amorphous Si37Te63 was studied in r2SCAN+rVV10 (remark: a learned potential made the glass), where its mean Born charge (Si) equals 1.50 e and its mean Born charge (Te) equals -0.88 e.